1. C15H10Cl2O2 (space group #2): r2SCAN+rVV10 distance to the next valence band 0.14 eV
2. C16H18 (space group C2/c): r2SCAN+rVV10 distance to the next valence band 0.00 eV
3. BiNa2RbCl6 (space group #146): r2SCAN+rVV10 distance to the next valence band 0.49 eV
4. Cs2GeP4O13 (space group #2): r²SCAN distance to the next valence band 0.00 eV
5. Tb2NdNa3S6 (space group #12): r²SCAN distance to the next valence band 0.00 eV
6. AlInZnTe2Se2 (space group #5): r2SCAN+rVV10 distance to the next valence band 0.34 eV
7. Ag3NbCl8 (space group C222): r2SCAN+rVV10 distance to the next valence band 0.18 eV
8. Sn2Ge2O7 (space group #2): r²SCAN distance to the next valence band 0.02 eV